Simulation summary

initially clean Ru(10-10) after adsorption of 8.7 H atoms per nm², periodic surface cell, 0.92 nm² in area by r2SCAN+rVV10 (remark: its electronic state is in doubt; r2SCAN+rVV10's magnetism here may be an artefact; this method missed its lab check on level shifts) -> work function 5.65 eV, Φ(modified) − Φ(unmodified) 0.79 eV
Pd2Al3 (P-3m1), free-standing 0.44 nm diameter [0001] nanowire, 5 atoms per repeat, as Al3Pd2 by RPBE on rescaled r2SCAN geometries (remark: this method missed its lab check on elements' work functions) -> work function 4.07 eV
HfN (Fm-3m, cubic), unsupported nanowire of diameter 0.43 nm with its axis along [110], made, modeled as a periodic Hf2N2 cell of 4 atoms by RPBE on rescaled r2SCAN geometries (remark: this method missed its lab check on elements' work functions; counted from a Fermi level inside its gap) -> work function 3.69 eV
Re (P6_3/mmc, hexagonal), substrate-free layer, 0.72 nm thick, parallel to the (10-10) plane, 6 atomic layers thick, outermost Re layer on each side 0.80 Å from the subsurface layer before relaxation by PBEsol on rescaled r2SCAN geometries (remark: this method missed its lab check on elements' work functions) -> work function 4.78 eV
an adlayer of AlF on Al-terminated D023-ZrAl3(110), 1.47 nm² cell by rev-vdW-DF2 -> WF at 0.7 per nm² 4.53 eV, average Bader charge per adsorbate at a coverage of 0.7 nm⁻² -0.21 e, WF at 10.2 per nm² 4.63 eV, WF at 12.2 per nm² 4.73 eV, WF at 12.9 per nm² 4.76 eV, WF at 13.6 per nm² 5.01 eV
CO-covered Ir(100), slab area 1.19 × 10⁻¹⁴ cm² per cell by rev-vdW-DF2 -> WF at 8.4 per nm² 6.59 eV, average Bader charge per adsorbate at a coverage of 8.4 nm⁻² -0.14 e, WF at 10.1 per nm² 6.74 eV, average Bader charge per adsorbate at a coverage of 10.1 nm⁻² -0.15 e, WF at 11.8 per nm² 6.76 eV, average Bader charge per adsorbate at a coverage of 11.8 nm⁻² -0.14 e
Ni2Al3 (P-3m1), free-standing 0.46 nm diameter [2-1-10] nanowire, 5 atoms per repeat, as Al3Ni2 by RPBE on rescaled r2SCAN geometries (remark: this method missed its lab check on elements' work functions) -> work function 3.94 eV
TiSi2 (Cmcm, orthorhombic), unsupported nanowire of diameter 1.47 nm with its axis along [100], made, modeled as a periodic Ti14Si28 cell of 42 atoms by r²SCAN (remark: this method missed its lab check on elements' work functions; magnetic here, unlike the bulk, perhaps spuriously) -> work function 4.30 eV